## CaWB3 [No. 11]
DFT (r2SCAN) results
incompressibility: 190 GPa

## La2Ni4GeP3 [P4mm]
DFT (r2SCAN) results
incompressibility: 107 GPa

## SrMg2P2 [No. 164]
DFT (r2SCAN) results
incompressibility: 58 GPa

## Zr5Zn4 [No. 193]
DFT (r2SCAN) results
incompressibility: 103 GPa

## ZrIr [No. 62]
DFT (r2SCAN) results
incompressibility: 187 GPa

## Ni2CoSi [No. 123]
DFT (r2SCAN) results
incompressibility: 232 GPa

## TaNb2Rh [No. 40]
DFT (r2SCAN) results
incompressibility: 222 GPa

## YbCu4Al8 [No. 139]
DFT (r2SCAN) results
incompressibility: 111 GPa

## Rb2PdF5 [No. 123]
DFT (r2SCAN) results
incompressibility: 24 GPa

## InP4N7 [No. 31]
DFT (r2SCAN) results
incompressibility: 118 GPa

## Ca5PdPt2 [No. 140]
DFT (r2SCAN) results
incompressibility: 46 GPa

## Mn2AsTe [P-6m2]
DFT (r2SCAN) results
incompressibility: 64 GPa

## TiMo3 [No. 71]
DFT (r2SCAN) results
incompressibility: 226 GPa

## YSc4Rh5 [No. 123]
DFT (r2SCAN) results
incompressibility: 143 GPa

## La2RuIn8 [No. 123]
DFT (r2SCAN) results
incompressibility: 66 GPa

## Ba3Ga3N5 [No. 2]
DFT (r2SCAN) results
incompressibility: 93 GPa